DFT results

At the r2SCAN on r2SCAN+rVV10 geometries level, a Si atom (bonded to N and 3 C) of intact adsorbed SiMe3(NMe2) on clean C54-TiSi$_2$(001) slab (adsorbed at an areal density of 0.64/nm²) (remark: the thin slab distorts; the surface is metastable, as it has a lower form; a bond of the surface opens; the hole is probably overscreened in this small cell) shows a final-state Bader charge of Si, including the core-hole charge of 2.00 e and a Bader electrons gained by the adsorbate upon core-hole creation (overestimates the charge transfer) of 0.29. According to r2SCAN on r2SCAN+rVV10 geometries, a Si atom (in ClSi; bonded to Cl, and to 3 Si of the surface) of reacted SiCl2 (split into ClSi (on Si) and Cl (on Si)) on Si(100)-p(2×2) (clean, buckled dimers) (adsorbed at an areal density of 0.85/nm²) (remark: other products may be lower) has a Si Bader charge (ground state) of 0.64 e, a final-state Bader charge of Si, including the core-hole charge of -0.07 e and a Bader electrons gained by the adsorbate upon core-hole creation (overestimates the charge transfer) of 1.38. According to r2SCAN on r2SCAN+rVV10 geometries, a surface Si atom (bonded to 4 O, and to O of the adsorbate; 1.5 Å below the adsorbate-free surface's top heavy atom) beside intact adsorbed tBuCOOH on dehydrated a-SiO$_2$ surface carrying free OH groups (1.4 per nm²) alongside strained, exposed Si atoms (adsorbed at an areal density of 0.69/nm²) (remark: one small patch, and a learned potential made the glass; the surface is metastable, as it has a lower form; at best metastable, as a reacted form is lower) has a Si Bader charge (ground state) of 3.23 e and a final-state Bader charge of Si, including the core-hole charge of 3.34 e. According to r²SCAN, the H$_{i}$-Ti$_{Si}$ complex in β-trisilicon tetranitride (defect charge of +1) has a q$_{Bader}$(Si) for one atom 4.0 Å from the defect center of 3.09 e. At the r2SCAN on r2SCAN+rVV10 geometries level, a Si atom (in Cl3Si; bonded to 3 Cl, and to 2 Ru of the surface) of reacted SiCl4 (split into Cl3Si (on Ru) and Cl (on Ru)) on bare Ru(0001) (coverage 0.99 per nm²) (remark: other products may be lower) shows a Si Bader charge (ground state) of 1.94 e, a final-state Bader charge of Si, including the core-hole charge of 1.17 e and a Bader electrons gained by the adsorbate upon core-hole creation (overestimates the charge transfer) of 1.11. At the r²SCAN level, O on C's site next to a vacancy of Si in 4H-SiC in P63mc (4H polytype, charge -2, on the Si site with 4 C at 1.88 to 1.89 Å and the C site with 4 Si at 1.88 to 1.90 Å) shows a mean Bader charge per atom for 3 Si atoms lying 2.3 Å from the defect center of 2.80 e, a mean Bader charge per atom for 3 C atoms lying 2.6 Å from the defect center of -2.64 e, a mean Bader charge per atom for 5 Si atoms lying 3.2 Å from the defect center of 2.74 e, a mean Bader charge per atom for 2 C atoms lying 3.6 Å from the defect center of -2.74 e, a mean Bader charge per atom for 2 C atoms lying 3.7 Å from the defect center of -2.74 e and a mean Bader charge per atom for 3 Si atoms lying 4.0 Å from the defect center of 2.75 e. At the r2SCAN on r2SCAN+rVV10 geometries level, a Si atom (bonded to H and 3 Cl) of intact adsorbed SiHCl3 on bare Mo(110) slab (adsorbed at an areal density of 0.89/nm²) (remark: at best metastable, as a reacted form is lower) shows a Si Bader charge (ground state) of 2.78 e, a final-state Bader charge of Si, including the core-hole charge of 1.71 e and a Bader electrons gained by the adsorbate upon core-hole creation (overestimates the charge transfer) of 0.98. At the r2SCAN on r2SCAN+rVV10 geometries level, a Si atom (bonded to 3 C and Cl) of intact adsorbed SiMe3Cl on fluorinated m-HfO$_2$(-111) at a coverage of 18.3 F atoms nm⁻² (adsorbed at an areal density of 0.76/nm²) (remark: the surface is metastable, as it has a lower form; a bond of the surface opens) shows a Si Bader charge (ground state) of 2.77 e, a final-state Bader charge of Si, including the core-hole charge of 1.77 e and a Bader electrons gained by the adsorbate upon core-hole creation (overestimates the charge transfer) of 0.08. According to r2SCAN on r2SCAN+rVV10 geometries, a surface Si atom (bonded to 3 Co and 2 Si, and to O of the adsorbate; level with the adsorbate-free surface's top heavy atom) beside reacted HCOOH (split into OH (on Si) and CHO (on Co and Si)) on CoSi$_2$(111) (bare, Si-Co-Si termination) (adsorbed at an areal density of 0.91/nm²) (remark: other products may be lower) has a Si Bader charge (ground state) of 1.29 e and a final-state Bader charge of Si, including the core-hole charge of 0.47 e. At the r2SCAN (VASP) level, Si on Al's site at the intrinsic stacking fault on (111) in AlP in F-43m (charge +1) shows a silicon Bader net charge at the nearest site to the fault plane of 1.9 e, a d$_{min}$(Si–P) at the site closest to the fault plane of 2.285 angstrom, an off-site shift Δr(Si) at the site closest to the fault of 0.00 angstrom, a QTAIM charge of Si at a site remote from the fault of 1.9 e, a distance from Si to its nearest P neighbor in the bulk-like region far from the fault of 2.286 angstrom and an off-site shift Δr(Si) at a site remote from the fault of 0.00 angstrom. At the r²SCAN level, a vacancy of Hf in HfSiO4 in I41/amd (charge -4, atom: Si with 4 O at 1.58 to 1.66 Å, 3.0 Å from the defect) shows a net Bader charge on Si in the ground state of 3.19 e and a Si Bader charge variation ΔQ with respect to the perfect lattice of 0.00 e. At the r2SCAN on r2SCAN+rVV10 geometries level, a Si atom (in Cl2Si; bonded to 2 Cl, and to 2 Ru of the surface) of reacted Si2Cl6 (split into Cl3Si2 (on Ru) and 3 × Cl (on Al and Ru)) on bare RuAl (110) substrate (adsorbed at an areal density of 1.00/nm²) (remark: other products may be lower) shows a Si Bader charge (ground state) of 1.74 e, a final-state Bader charge of Si, including the core-hole charge of 0.81 e and a Bader electrons gained by the adsorbate upon core-hole creation (overestimates the charge transfer) of 1.48. According to r2SCAN on r2SCAN+rVV10 geometries, a surface Si atom (bonded to 5 Ni and Si, and to N of the adsorbate; 1.6 Å below the adsorbate-free surface's top heavy atom) beside reacted NF3 (split into N (on Ni and Si) and 3 × F (on Si)) on clean (010) face of orthorhombic NiSi (Pnma, shortest axis b) (adsorbed at an areal density of 0.89/nm²) (remark: the thin slab distorts; the surface is metastable, as it has a lower form; other products may be lower) has a Si Bader charge (ground state) of 1.20 e and a final-state Bader charge of Si, including the core-hole charge of 0.41 e. According to r²SCAN, the O$_{i}$-Si$_{Ge}$ complex in alpha-germanium (at the measured lattice, charge 0, atom: Si with 1 O at 1.61 Å and 3 Ge at 2.37 to 2.39 Å, part of the defect) has a net Bader charge on Si in the ground state of 1.26 e. At the r2SCAN on r2SCAN+rVV10 geometries level, a Si atom (in C3H9Si; bonded to 3 C, and to O of the surface) of the adsorbed product of the step SiMe3(NMe2) → SiMe3* + NMe2* on bare α-Al2O3(0001) (coverage 0.73 per nm²) (remark: the product may have lower forms) shows a Si Bader charge (ground state) of 2.86 e, a final-state Bader charge of Si, including the core-hole charge of 2.05 e and a Bader electrons gained by the adsorbate upon core-hole creation (overestimates the charge transfer) of 0.24. At the r²SCAN level, the H$_{i}$-O$_{N}$ complex in sinoite (disilicon dinitride oxide) (charge 0, atom: Si with 1 H at 1.46 Å, 1 O at 1.62 Å and 2 N at 1.74 Å, 1.5 Å from the defect) shows a net Bader charge on Si in the ground state of 3.02 e and a Si Bader charge variation ΔQ with respect to the perfect lattice of -0.11 e.